DFT results

Q: What does rev-vdW-DF2//r2SCAN+rVV10 give for the reaction Ru(EtCp)2 → C14H17Ru* + H* (by C-H scission; Ru(EtCp)2 = bis(ethylcyclopentadienyl)ruthenium) at a full inhibitor layer of aniline (bound by aniline → C6H6N* + ½ H2; 2.7 per nm²), less one molecule per cell, on bare tungsten(110) (1.48 nm² cell) (remark: not checked against measurements; a higher saddle may lie on the way; a spectator ligand has slipped on or left its metal; an unconfirmed saddle)?
A: The transition-state level, with the zero of energy at the separated reactants is -0.17 eV, the activation energy E_a referenced to the adsorbed state is 0.77 eV and the transition-state destabilization by the inhibitor (positive if raised), inhibited minus uninhibited surface at their respective best sites is 3.29 eV.

Q: What does rev-vdW-DF2//r2SCAN+rVV10 give for the reaction Ru(tmm)(CO)3 → C7H5O3Ru* + H* (by C-H scission; Ru(tmm)(CO)3 = tricarbonyl(trimethylenemethane)ruthenium) at a full inhibitor layer of butanoic acid (bound by nPrCOOH → C4H7O2* + ½ H2; 6.3 per nm²) on bare Ru(0001) (1.57 nm² cell) (remark: not checked against measurements; from a constrained structure, not a true saddle; the inhibitors move aside, over an unknown barrier)?
A: The transition-state level, with the zero of energy at the separated reactants is 7.12 eV, the activation energy E_a referenced to the adsorbed state is 7.41 eV and the transition-state destabilization by the inhibitor (positive if raised), inhibited minus uninhibited surface at their respective best sites is 10.15 eV.

Q: What does HSE06-D3(BJ)//r2SCAN+rVV10 give for the reaction [C4H7O2]* + HfCl4 → Cl* + [C4H7O2]HfCl3* at a full inhibitor layer of butanoic acid (bound by nPrCOOH + OH* → C4H7O2* + H2O; 5.0 per nm²) on a-HfO2 (6.7 OH/nm²) (1.19 nm² cell) (remark: not checked against measurements; a higher saddle may lie on the way; an unconfirmed saddle; one patch of a glass that a learned potential made)?
A: The transition-state level, with the zero of energy at the separated reactants is 0.20 eV and the activation energy E_a referenced to the adsorbed state is 0.75 eV.

Q: What does ωB97M-V//r2SCAN+rVV10 give for the reaction O-H* + Cu(hfac)2 → O-Cu(hfac)* + Hhfac (Cu(hfac)2 = bis(hexafluoroacetylacetonato)copper) at a full inhibitor layer of (dimethylamino)trimethylsilane (bound by SiMe3(NMe2) + H* → SiC3H9* + C2H7N; 2.8 per nm²), less one molecule per cell, on a-SiO2 (4.1 OH/nm²) (1.45 nm² cell) (remark: not checked against measurements; an unconfirmed saddle; one patch of a glass that a learned potential made; the slab has a lower form)?
A: The transition-state level, with the zero of energy at the separated reactants is 0.18 eV, the activation energy E_a referenced to the adsorbed state is 1.20 eV and the transition-state destabilization by the inhibitor (positive if raised), inhibited minus uninhibited surface at their respective best sites is 0.54 eV.

Task: estimate the optB88-vdW//r2SCAN+rVV10 result for the reaction [C3H3N2]* + Ru(EtCp)2 → EtCp* + [C3H3N2]Ru(EtCp)* (Ru(EtCp)2 = bis(ethylcyclopentadienyl)ruthenium) at a full inhibitor layer of imidazole (bound by imidazole → C3H3N2* + ½ H2; 3.9 per nm²) on bare TiN(100) (1.78 nm² cell) (remark: not checked against measurements; from a constrained structure, not a true saddle; other bonds change too).
Answer: transition-state level, with the zero of energy at the separated reactants 0.54 eV and activation energy E_a referenced to the adsorbed state 1.68 eV

Q: What does r2SCAN+rVV10 give for the reaction HfCp(NMe2)3 → Hf(C5H5)(NMe2)2* + NMe2* (HfCp(NMe2)3 = (cyclopentadienyl)tris(dimethylamido)hafnium) at a full inhibitor layer of octylphosphonic acid (bound by OctPO3H2 → PC8H18O3* + ½ H2; 5.4 per nm²), less one molecule per cell, on bare copper(111) (1.48 nm² cell) (remark: not checked against measurements; a surface atom is drawn up, over an unknown barrier; from a constrained structure, not a true saddle; the inhibitors move aside, over an unknown barrier; the reference layer relaxed to a lower form)?
A: The transition-state level, with the zero of energy at the separated reactants is 4.42 eV, the activation energy E_a referenced to the adsorbed state is 5.02 eV and the transition-state destabilization by the inhibitor (positive if raised), inhibited minus uninhibited surface at their respective best sites is 5.19 eV.